Crystal, Space group, System, Theory, Remark, Result
C, Fd-3m, "Mg on C's site next to interstitial H, charge 0, spin 1/2, about Cs symmetry, nucleus: C with 4 C at 1.46 to 1.56 Å, 1.46 Å from the atom with the most spin, mean of 2 alike", r²SCAN on HSE06 geometries, in a test radical the isotropic part was over 25% off the all-electron value, isotropic HFCC for ¹³C -10.6 MHz; anisotropic ¹³C HFC A_aniso (A∥ = A_iso + 2A_aniso) 1.48 MHz
single iron adatom supported on monolayer SnS₂ in the 1T phase, -, -, PBEsol, the same calculation in r2SCAN+rVV10 missed its lab check on metal adatoms, atomic adsorption energy with respect to the isolated atom (negative means binding) -4.683 eV